DFT-r2SCAN run on tetragonal Sr2Pd3AgIn4 (space group P-4m2) finished: ħω_p (intraband, unscreened) = 4.85 eV, lowest bare plasma energy over all polarisations = 3.95 eV, lowest plasmon excitation energy = 10.19 eV, negative of the ratio of the real to the imaginary part of the permittivity at 633 nm = 1.1, total solar absorptance of an opaque surface = 29 %, daylight transmittance of a 10 nm film = 39 %
r²SCAN+U run on tetragonal Ba2CuOsO6 (space group I4/mmm) finished: ħω_p (intraband, unscreened) = 1.75 eV, lowest bare plasma energy over all polarisations = 1.23 eV, lowest plasmon excitation energy = 0.92 eV, width of the transparent window on the high-energy side of the plasmon = 0.99 eV, total solar absorptance of an opaque surface = 77 %, daylight transmittance of a 10 nm film = 73 %
r²SCAN+rVV10 run on monoclinic Ag3IrI2Cl6 (space group C2/m) finished: ħω_p (intraband, unscreened) = 1.96 eV, lowest bare plasma energy over all polarisations = 1.06 eV, lowest plasmon excitation energy = 19.09 eV, total solar absorptance of an opaque surface = 79 %, daylight transmittance of a 10 nm film = 85 %, bandwidth of hyperbolic dispersion = 0.15 eV
DFT-r2SCAN run on Au8Zn5Ga (space group I-4) finished: ħω_p (intraband, unscreened) = 6.10 eV, lowest bare plasma energy over all polarisations = 6.01 eV, negative of the ratio of the real to the imaginary part of the permittivity at 633 nm = 2.4, total solar absorptance of an opaque surface = 15 %, daylight transmittance of a 10 nm film = 28 %, bandwidth of hyperbolic dispersion = 0.00 eV
DFT-r2SCAN run on ScNi4Ge2 (space group P42/mnm) finished: ħω_p (intraband, unscreened) = 3.29 eV, lowest bare plasma energy over all polarisations = 2.88 eV, lowest plasmon excitation energy = 17.95 eV, negative of the ratio of the real to the imaginary part of the permittivity at 633 nm = 0.37, total solar absorptance of an opaque surface = 39 %, daylight transmittance of a 10 nm film = 30 %
DFT-r2SCAN run on tetragonal Ti3TcRh2 (space group P4/mmm) finished: ħω_p (intraband, unscreened) = 4.27 eV, lowest bare plasma energy over all polarisations = 3.28 eV, lowest plasmon excitation energy = 10.84 eV, total solar absorptance of an opaque surface = 43 %, daylight transmittance of a 10 nm film = 16 %, bandwidth of hyperbolic dispersion = 0.00 eV
DFT-r2SCAN run on In5Ga4Bi2 (space group C2/m) finished: ħω_p (intraband, unscreened) = 4.83 eV, lowest bare plasma energy over all polarisations = 4.09 eV, lowest plasmon excitation energy = 12.02 eV, negative of the ratio of the real to the imaginary part of the permittivity at 633 nm = 0.66, total solar absorptance of an opaque surface = 24 %, daylight transmittance of a 10 nm film = 13 %
r²SCAN+rVV10 run on monoclinic TiVS4 (space group C2/m) finished: ħω_p (intraband, unscreened) = 1.98 eV, lowest bare plasma energy over all polarisations = 0.65 eV, lowest plasmon excitation energy = 7.72 eV, total solar absorptance of an opaque surface = 61 %, daylight transmittance of a 10 nm film = 37 %, bandwidth of hyperbolic dispersion = 0.03 eV
r²SCAN+rVV10 run on trigonal Co2PdTe6 (space group P-31m) finished: ħω_p (intraband, unscreened) = 4.41 eV, lowest bare plasma energy over all polarisations = 3.59 eV, lowest plasmon excitation energy = 18.56 eV, negative of the ratio of the real to the imaginary part of the permittivity at 633 nm = 0.03, total solar absorptance of an opaque surface = 41 %, daylight transmittance of a 10 nm film = 21 %
DFT-r2SCAN run on tetragonal Ta5Ga3 (space group I4/mcm) finished: ħω_p (intraband, unscreened) = 3.61 eV, lowest bare plasma energy over all polarisations = 3.20 eV, lowest plasmon excitation energy = 19.90 eV, total solar absorptance of an opaque surface = 47 %, daylight transmittance of a 10 nm film = 25 %, bandwidth of hyperbolic dispersion = 0.00 eV
DFT-r2SCAN run on tetragonal Ti2Cu4GaAl (space group P4/mmm) finished: ħω_p (intraband, unscreened) = 4.72 eV, lowest plasmon excitation energy = 15.29 eV, total solar absorptance of an opaque surface = 51 %, daylight transmittance of a 10 nm film = 40 %, bandwidth of hyperbolic dispersion = 0.00 eV, ⟨ε2^inter⟩ (800–2500 nm) = 16
DFT-r2SCAN run on cubic NbFe4Pd (space group F-43m) finished: ħω_p (intraband, unscreened) = 2.81 eV, lowest plasmon excitation energy = 9.56 eV, negative of the ratio of the real to the imaginary part of the permittivity at 633 nm = 0.03, total solar absorptance of an opaque surface = 38 %, daylight transmittance of a 10 nm film = 18 %, ⟨ε2^inter⟩ (800–2500 nm) = 60
r²SCAN+rVV10 run on tetragonal AgMg2GeTe4 (space group I-42m) finished: ħω_p (intraband, unscreened) = 1.68 eV, lowest bare plasma energy over all polarisations = 1.18 eV, lowest plasmon excitation energy = 0.60 eV, onset of interband transitions = 1.09 eV, width of the transparent window on the high-energy side of the plasmon = 0.49 eV, total solar absorptance of an opaque surface = 74 %
DFT-r2SCAN run on tetragonal Ba2Pd4InSn3 (space group P-4m2) finished: ħω_p (intraband, unscreened) = 4.16 eV, lowest bare plasma energy over all polarisations = 3.43 eV, lowest plasmon excitation energy = 10.99 eV, negative of the ratio of the real to the imaginary part of the permittivity at 633 nm = 1.0, total solar absorptance of an opaque surface = 36 %, daylight transmittance of a 10 nm film = 45 %
DFT-r2SCAN run on tetragonal ScNbH4 (space group P4/mmm) finished: ħω_p (intraband, unscreened) = 2.76 eV, lowest bare plasma energy over all polarisations = 2.08 eV, lowest plasmon excitation energy = 10.67 eV, total solar absorptance of an opaque surface = 47 %, daylight transmittance of a 10 nm film = 34 %, bandwidth of hyperbolic dispersion = 0.00 eV
DFT-r2SCAN run on hexagonal Sc3Ru3GeAs2 (space group P-62m) finished: ħω_p (intraband, unscreened) = 3.71 eV, lowest bare plasma energy over all polarisations = 1.19 eV, lowest plasmon excitation energy = 20.33 eV, total solar absorptance of an opaque surface = 47 %, daylight transmittance of a 10 nm film = 25 %, bandwidth of hyperbolic dispersion = 1.02 eV